DFT results

formula; symmetry; system; functional; energy release (−ΔE) on reactive uptake of H2O [eV per molecule]; first-step gravimetric H2O capacity [%]; energy release (−ΔE) on reactive uptake of O2 [eV per molecule]; first-step gravimetric O2 capacity [%]
ZnBeTe2; I-42d; species: H2O O2; DFT-r2SCAN; 2.53; 5.5; 10.03; 4.9